Calculated properties

DFT-HSE06 predicts that an O vacancy near where Al2O3 meets the cation-terminated (001) face of In0.5Ga0.5As (4.5 Å into the amorphous Al2O3 from interface 2, the lower cation-terminated (001) face of In0.5Ga0.5As against Al2O3, at a site bonded to 3 Al) (remark: one site in one model; one charge is only metastable; this method missed its lab check; includes rebonding) has a vertical level above valence band of In0.5Ga0.5As (charge 0 to +1) of 0.04 eV, a relaxation energy after the vertical transition (charge 0 to +1) of 1.93 eV and a mass-weighted displacement ΔQ between the charge states (+1/0) of 6.3 amu^½ Å.